{"formula": "Mg5S2SeTe2", "sg": "#8", "xc": "PET-OMat-S (machine-learned potential)", "θD^el [K]": 255.9}
{"formula": "Ta-Ti-Mo compound TaTiMo2", "sg": "#12", "case": "in the unit cell of TaWMo2", "xc": "GGA-PBEsol", "density of states within about 0.2 eV of the Fermi energy [states/eV per atom]": 1.172, "average electron speed at the Fermi level [10⁵ m/s]": 4.423, "Drude ħω_p (rms average over x, y and z) [eV]": 7.159, "bulk resistivity × MFP, directional mean [10⁻¹⁶ Ω m²]": 5.431}
{"formula": "BaMnGa2Ge", "sg": "P4/mmm", "case": "+1.2% biaxial strain in the (100) plane", "xc": "MACE-MPA-0 (machine-learned potential)", "average volume per atom [Å³/atom]": 22.9}
{"formula": "FeSi-type RuSi", "sg": "P213", "case": "+1.5% biaxial strain in the (001) plane", "xc": "HSE", "average volume per atom [Å³/atom]": 13.0}
{"formula": "rubidium sodium calcium fluoride (Rb2NaCaF6)", "sg": "#225", "xc": "AM05", "average volume per atom [Å³/atom]": 18.0}
{"formula": "sodium calcium lanthanum bromide (NaCaLaBr6)", "sg": "#143", "xc": "HISS", "remark": "doubtful", "reciprocal of the direction-averaged inverse hole effective mass [m0]": 2.273}
{"formula": "zirconium niobium carbide (ZrNb3C3)", "sg": "#160", "case": "3 GPa", "xc": "r²SCAN", "computed band gap [eV]": 0.00}
{"formula": "1T-HfS2", "sg": "#164", "xc": "HSE06+D3(BJ)", "computed band gap [eV]": 1.54, "observed": "band gap 1.9 eV"}